DFT results

compound & symmetry & system & functional & remark & result \\
\hline
La₂O₃ & P3̄m1 & A-type phase, stretched along [21̄1̄0] under uniaxial stress & r2SCAN & - & transverse strain (perpendicular to the load and to [01-10], at 1% tensile strain) -0.2 %; transverse strain (perpendicular to the load and to [01-10], at 2.5% tensile strain) -0.5 %; transverse strain (perpendicular to the load and to [01-10], at 5% tensile strain) -0.9 % \\
Mo & Im3̄m & ordered alloy with chromium at a site fraction x = 1/16 on the molybdenum sublattice, uncharged Mo₁₅Cr ordered cell, symmetry Pm-3m, pulled along [100] under uniaxial stress & r2SCAN & run without spin, though a magnetic state lies lower at the highest stress & transverse strain (perpendicular to the load and to [010], at 12.5% tensile strain) -3.3 %; transverse strain (perpendicular to the load and to [010], at 13.8% tensile strain) -3.8 %; transverse strain (perpendicular to the load and to [010], at 15% tensile strain) -4.3 % \\
InAs & F4̄3m & [110] compression with full transverse and shear relaxation & r2SCAN & - & transverse strain (perpendicular to the load and to [001], at 12% compressive strain) 0.5 % \\
AlNi & Pm3̄m & stretched along [100] with all other stress components relaxed to a constant 2 GPa hydrostatic tension, stress and strain in excess of their hydrostatic values & r2SCAN & - & transverse strain (perpendicular to the load and to [010], at 15% tensile strain) -5.5 %; transverse strain (perpendicular to the load and to [010], at 17.5% tensile strain) -6.3 %; transverse strain (perpendicular to the load and to [010], at 20% tensile strain) -7.1 %; transverse strain (perpendicular to the load and to [010], at 22.5% tensile strain) -7.8 %; transverse strain (perpendicular to the load and to [010], at 25% tensile strain) -8.5 %; transverse strain (perpendicular to the load and to [010], at 27.5% tensile strain) -9.0 % \\
W & Im3̄m & ordered alloy with germanium at a site fraction x = 1/16 on the tungsten sublattice, uncharged W₁₅Ge ordered cell, symmetry Pm-3m, pulled along [100] under uniaxial stress & r2SCAN & - & transverse strain (perpendicular to the load and to [010], at 1% tensile strain) -0.3 %; transverse strain (perpendicular to the load and to [010], at 2.5% tensile strain) -0.7 %; transverse strain (perpendicular to the load and to [010], at 5% tensile strain) -1.5 %; transverse strain (perpendicular to the load and to [010], at 7.5% tensile strain) -2.2 %; transverse strain (perpendicular to the load and to [010], at 10% tensile strain) -3.0 %; transverse strain (perpendicular to the load and to [010], at 12.5% tensile strain) -3.9 % \\
BeO & P6₃mc & wurtzite-type, stretched along [0001] with transverse and shear stresses relaxed to zero & r2SCAN & - & transverse strain (perpendicular to the load and to [2-1-10], at 11.2% tensile strain) -0.9 %; transverse strain (perpendicular to the load and to [2-1-10], at 12.5% tensile strain) -0.9 % \\
AlCo & Pm3̄m & [111] compression with full transverse and shear relaxation & r2SCAN & - & transverse strain (perpendicular to the load and to [1-10], at 12% compressive strain) 2.2 %; transverse strain (perpendicular to the load and to [1-10], at 14% compressive strain) 2.6 %; transverse strain (perpendicular to the load and to [1-10], at 16% compressive strain) 3.0 % \\
MgF₂ & P4₂/mnm & rutile structure, uniaxial tensile stress along [001] & r2SCAN & past the first instability in r2SCAN & transverse strain (perpendicular to the load and to [100], at 20% tensile strain) -4.4 %; transverse strain (perpendicular to the load and to [100], at 22.5% tensile strain) -4.8 %; transverse strain (perpendicular to the load and to [100], at 25% tensile strain) -5.1 %; transverse strain (perpendicular to the load and to [100], at 27.5% tensile strain) -5.4 %; transverse strain (perpendicular to the load and to [100], at 30% tensile strain) -5.7 %; transverse strain (perpendicular to the load and to [100], at 32.5% tensile strain) -5.9 % \\
Ni3Si & Pm-3m & L12 structure, in tension along [100], other stresses relaxed & r2SCAN & run without spin, though a magnetic state lies lower at the highest stress; past the first instability in r2SCAN & transverse strain (perpendicular to the load and to [010], at 5% tensile strain) -1.5 %; transverse strain (perpendicular to the load and to [010], at 7.5% tensile strain) -2.0 %; transverse strain (perpendicular to the load and to [010], at 10% tensile strain) -2.5 %; transverse strain (perpendicular to the load and to [010], at 12.5% tensile strain) -2.9 %; transverse strain (perpendicular to the load and to [010], at 15% tensile strain) -3.3 %; transverse strain (perpendicular to the load and to [010], at 17.5% tensile strain) -3.7 % \\
ZrB₂ & P6/mmm & AlB₂ structure, under uniaxial tensile stress along [101̄0] & r2SCAN & - & transverse strain (perpendicular to the load and to [-12-10], at 1% tensile strain) -0.3 %; transverse strain (perpendicular to the load and to [-12-10], at 2.5% tensile strain) -0.6 %; transverse strain (perpendicular to the load and to [-12-10], at 5% tensile strain) -1.2 %; transverse strain (perpendicular to the load and to [-12-10], at 7.5% tensile strain) -1.9 %; transverse strain (perpendicular to the load and to [-12-10], at 8.8% tensile strain) -2.4 %; transverse strain (perpendicular to the load and to [-12-10], at 10% tensile strain) -2.8 % \\
Cu & Fm3̄m & ordered alloy with yttrium at a site fraction x = 1/16 on the copper sublattice, neutral Im-3m Cu₁₅Y cell, [110] uniaxial tensile loading, all other stresses relaxed to zero & r2SCAN & - & transverse strain (perpendicular to the load and to [001], at 6.2% tensile strain) 1.4 %; transverse strain (perpendicular to the load and to [001], at 6.9% tensile strain) 1.6 %; transverse strain (perpendicular to the load and to [001], at 7.5% tensile strain) 1.8 % \\
TiO₂ & P4₂/mnm & rutile structure, uniaxial tensile stress along [100] & r2SCAN & past the first instability in r2SCAN & transverse strain (along [010], at 17.5% tensile strain) -7.6 %; transverse strain (along [010], at 20% tensile strain) -8.3 %; transverse strain (along [010], at 22.5% tensile strain) -8.8 %; transverse strain (along [010], at 25% tensile strain) -9.3 %; transverse strain (along [010], at 27.5% tensile strain) -9.7 %; transverse strain (along [010], at 30% tensile strain) -10.0 % \\
AlAs & F4̄3m & [100] compression with full transverse and shear relaxation & r2SCAN & - & transverse strain (perpendicular to the load and to [010], at 12% compressive strain) 4.5 %; transverse strain (perpendicular to the load and to [010], at 14% compressive strain) 5.3 %; transverse strain (perpendicular to the load and to [010], at 16% compressive strain) 6.1 %; transverse strain (perpendicular to the load and to [010], at 18% compressive strain) 6.9 %; transverse strain (perpendicular to the load and to [010], at 20% compressive strain) 7.8 %; transverse strain (perpendicular to the load and to [010], at 22% compressive strain) 8.6 % \\
Al₃Ta & I4/mmm & TiAl3-type (D022) structure, pulled in tension along [100] under a constant hydrostatic tension of 2 GPa, other stresses allowed to relax, stress and strain zeroed at the hydrostatic state & r2SCAN & past the first instability in r2SCAN & transverse strain (perpendicular to the load and to [010], at 13.8% tensile strain) 0.0 %; transverse strain (perpendicular to the load and to [010], at 15% tensile strain) 0.4 %; transverse strain (perpendicular to the load and to [010], at 15.6% tensile strain) 0.7 %; transverse strain (perpendicular to the load and to [010], at 16.2% tensile strain) 1.4 %; transverse strain (perpendicular to the load and to [010], at 17.5% tensile strain) 6.9 % \\
V2AlC & P63/mmc & MAX-phase structure, in tension along [0001], other stresses relaxed & r2SCAN & - & transverse strain (perpendicular to the load and to [2-1-10], at 1% tensile strain) -0.2 %; transverse strain (perpendicular to the load and to [2-1-10], at 2.5% tensile strain) -0.5 %; transverse strain (perpendicular to the load and to [2-1-10], at 5% tensile strain) -1.0 %; transverse strain (perpendicular to the load and to [2-1-10], at 7.5% tensile strain) -1.3 %; transverse strain (perpendicular to the load and to [2-1-10], at 10% tensile strain) -1.6 %; transverse strain (perpendicular to the load and to [2-1-10], at 12.5% tensile strain) -1.8 % \\
SiC & F4̄3m & [100] compression with full transverse and shear relaxation & r2SCAN & - & transverse strain (along [010], at 0.8% compressive strain) 0.2 %; transverse strain (along [010], at 2% compressive strain) 0.5 %; transverse strain (along [010], at 4% compressive strain) 1.1 %; transverse strain (along [010], at 6% compressive strain) 1.7 %; transverse strain (along [010], at 8% compressive strain) 2.4 %; transverse strain (along [010], at 10% compressive strain) 3.1 % \\
Ru & P63/mmc & ordered alloy with Mo on 1 of 16 Ru sites, neutral Ru15Mo cell of symmetry P-6m2, in tension along [0001], other stresses relaxed & r2SCAN & - & transverse strain (perpendicular to the load and to [2-1-10], at 1% tensile strain) -0.2 %; transverse strain (perpendicular to the load and to [2-1-10], at 2.5% tensile strain) -0.5 %; transverse strain (perpendicular to the load and to [2-1-10], at 5% tensile strain) -1.0 %; transverse strain (perpendicular to the load and to [2-1-10], at 7.5% tensile strain) -1.4 %; transverse strain (perpendicular to the load and to [2-1-10], at 8.8% tensile strain) -1.5 %; transverse strain (perpendicular to the load and to [2-1-10], at 10% tensile strain) -1.7 % \\
SiO₂ & P4₂/mnm & rutile structure, uniaxial tensile stress along [100] & r2SCAN & - & transverse strain (along [010], at 1% tensile strain) -0.4 %; transverse strain (along [010], at 2.5% tensile strain) -0.9 %; transverse strain (along [010], at 5% tensile strain) -1.6 %; transverse strain (along [010], at 7.5% tensile strain) -2.1 %; transverse strain (along [010], at 10% tensile strain) -2.4 % \\
AlSb & F-43m & in tension along [111], other stresses relaxed & r2SCAN & - & transverse strain (perpendicular to the load and to [1-10], at 15% tensile strain) -1.8 %; transverse strain (perpendicular to the load and to [1-10], at 17.5% tensile strain) -1.8 %; transverse strain (perpendicular to the load and to [1-10], at 20% tensile strain) -1.8 % \\
TiN & Fm3̄m & ordered alloy with fluorine at a site fraction x = 1/8 on the nitrogen sublattice, neutral Ti8N7F cell of symmetry Fm-3m, in tension along [100], other stresses relaxed & r2SCAN & - & transverse strain (along [010], at 1% tensile strain) -0.2 %; transverse strain (along [010], at 2.5% tensile strain) -0.5 %; transverse strain (along [010], at 5% tensile strain) -0.9 %; transverse strain (along [010], at 7.5% tensile strain) -1.3 %; transverse strain (along [010], at 10% tensile strain) -1.7 %; transverse strain (along [010], at 12.5% tensile strain) -2.1 % \\
Co & P6₃/mmc & stretched along [101̄0], otherwise unconstrained & PBEsol & past the first instability in PBEsol & transverse strain (along [-12-10], at 27.5% tensile strain) -3.4 %; transverse strain (along [-12-10], at 30% tensile strain) -3.2 % \\
TaN & P-62m & ε-phase structure, in tension along [0001], other stresses relaxed & r2SCAN & past the first instability in r2SCAN & transverse strain (along [2-1-10], at 35% tensile strain) -4.5 %; transverse strain (along [2-1-10], at 37.5% tensile strain) -4.8 %; transverse strain (along [2-1-10], at 40% tensile strain) -5.1 % \\
TiSi₂ & P6₂22 & C40, tension ∥ [21̄1̄0], all other σ_ij = 0 & r2SCAN & - & transverse strain (perpendicular to the load and to [0001], at 1% tensile strain) -0.1 %; transverse strain (perpendicular to the load and to [0001], at 2.5% tensile strain) -0.3 %; transverse strain (perpendicular to the load and to [0001], at 5% tensile strain) -0.4 %; transverse strain (perpendicular to the load and to [0001], at 7.5% tensile strain) -0.6 %; transverse strain (perpendicular to the load and to [0001], at 10% tensile strain) -0.7 %; transverse strain (perpendicular to the load and to [0001], at 12.5% tensile strain) -0.9 % \\
IrO₂ & P4₂/mnm & rutile structure, uniaxial tensile stress along [001] & r2SCAN & run without spin, though a magnetic state lies lower at the highest stress & transverse strain (perpendicular to the load and to [100], at 1% tensile strain) -0.3 %; transverse strain (perpendicular to the load and to [100], at 2.5% tensile strain) -0.8 %; transverse strain (perpendicular to the load and to [100], at 5% tensile strain) -1.4 %; transverse strain (perpendicular to the load and to [100], at 7.5% tensile strain) -2.0 %; transverse strain (perpendicular to the load and to [100], at 10% tensile strain) -2.4 %; transverse strain (perpendicular to the load and to [100], at 12.5% tensile strain) -2.8 % \\